Compound & Symmetry & System & Theory & Result \\
\hline
Mg5ZnO6 & P4/mmm, No. 123 & +1% isotropic strain within the (001) plane & GGA-PBEsol & elastic strain energy 1.639 meV/atom; average in-plane stress (tensile positive) 2.996 GPa \\
SrSiO3 & Pm-3m, No. 221 & +3% uniaxial strain parallel to [110] & r²SCAN & elastic strain energy 10.31 meV/atom; axial stress under uniaxial loading (tensile positive) 11.14 GPa \\
ordered Mg0.5Zn0.5O & Pmn21, No. 31 & +1.6% isotropic strain within the (001) plane & LDA & elastic strain energy 2.311 meV/atom; average in-plane stress (tensile positive) 1.981 GPa \\
SrMg2Bi2 & I4/mmm, No. 139 & -1% isotropic strain within the (001) plane & r²SCAN & elastic strain energy 1.624 meV/atom; average in-plane stress (tensile positive) -0.850 GPa \\
CdCN2 & R-3m, No. 166 & under +1.5% shear between [0001] and [11-20] & GGA-PBEsol & elastic strain energy 0.108 meV/atom; shear stress τ 0.177 GPa \\
Ba3OS2 & P-3m1 & +1.6% uniaxial strain along [1-100] & LAK & elastic strain energy 0.846 meV/atom; axial stress under uniaxial loading (tensile positive) 0.714 GPa \\
AgP2 & P21/c, No. 14 & +1% isotropic strain within the (100) plane & GGA-PBEsol & elastic strain energy 1.558 meV/atom; average in-plane stress (tensile positive) 1.355 GPa \\
Sn2Ge7Si3 & P3m1 & +4.5% shear strain between [1-100] and [11-20] & PET-OMat-S (machine-learned potential) & elastic strain energy 5.593 meV/atom; shear stress τ 1.648 GPa \\
SrCuGe & P63/mmc & +0.8% biaxial strain in the (11-20) plane & PET-MAD-S 1.6 (machine-learned potential) & elastic strain energy 0.845 meV/atom; average in-plane stress (tensile positive) 0.711 GPa \\
Rb3NaAuICl2 & Pm, No. 6 & under +2.25% shear between [100] and [010] & r²SCAN & elastic strain energy 0.344 meV/atom; shear stress τ 0.131 GPa \\
Hf2N2S & Immm, No. 71 & uniaxial strain ∥ [010]: -3.6%, transverse dimensions constant & r²SCAN & elastic strain energy 21.71 meV/atom; axial stress under uniaxial loading (tensile positive) -11.81 GPa \\
Cs2VI3F & Immm, No. 71 & +3% uniaxial strain parallel to [010] & PET-OMat-S (machine-learned potential) & elastic strain energy 3.168 meV/atom; axial stress under uniaxial loading (tensile positive) 0.851 GPa \\
Na2Li2SnO4 & C2/m, No. 12 & -1.5% uniaxial strain parallel to [100] & GGA-PBEsol & elastic strain energy 0.903 meV/atom; axial stress under uniaxial loading (tensile positive) -1.561 GPa \\
MgCd2S3 & P3m1 & -1% biaxial strain in the (0001) plane & r²SCAN & elastic strain energy 1.441 meV/atom; average in-plane stress (tensile positive) -0.953 GPa \\
R-Nb2O5 & C2/m & +1% uniaxial strain along [010] & r²SCAN & elastic strain energy 0.937 meV/atom; axial stress under uniaxial loading (tensile positive) 2.204 GPa \\
PbNb2O6 & C2/m, No. 12 & +1.5% isotropic strain within the (001) plane & MACE-MPA-0 (machine-learned potential) & elastic strain energy 3.646 meV/atom; average in-plane stress (tensile positive) 2.523 GPa \\
rhombohedral KNbO3 & R3m, No. 160 & +1.5% uniaxial strain parallel to [11-20] & GGA-PBEsol & elastic strain energy 0.988 meV/atom; axial stress under uniaxial loading (tensile positive) 2.087 GPa \\
ZnGaAlS2O2 & C2, No. 5 & +2% isotropic strain within the (001) plane & GGA-PBEsol & elastic strain energy 6.569 meV/atom; average in-plane stress (tensile positive) 3.147 GPa \\
SrCa3Te2S2 & Cmmm, No. 65 & -0.75% isotropic strain within the (001) plane & GGA-PBEsol & elastic strain energy 0.940 meV/atom; average in-plane stress (tensile positive) -0.723 GPa \\
InAl2As3 & Imm2, No. 44 & -2.4% isotropic strain within the (001) plane & GGA-PBEsol & elastic strain energy 8.950 meV/atom; average in-plane stress (tensile positive) -2.484 GPa \\
ZrSe2 & R-3m, No. 166 & -1.5% isotropic strain within the (0001) plane & PET-OMat-S+D3(BJ) (machine-learned potential) & elastic strain energy 4.449 meV/atom; average in-plane stress (tensile positive) -1.902 GPa \\
CsPbInCl6 & P312, No. 149 & -2.4% uniaxial strain parallel to [11-20] & r2SCAN+rVV10 & elastic strain energy 0.211 meV/atom; axial stress under uniaxial loading (tensile positive) -0.087 GPa \\
Ir4P4Te3S & R3, No. 146 & -3% isotropic strain within the (0001) plane & BLYP & elastic strain energy 27.43 meV/atom; average in-plane stress (tensile positive) -7.943 GPa \\
SiTe & Cmc21, No. 36 & -1% isotropic strain within the (010) plane & rev-vdW-DF2 & elastic strain energy 1.528 meV/atom; average in-plane stress (tensile positive) -0.883 GPa \\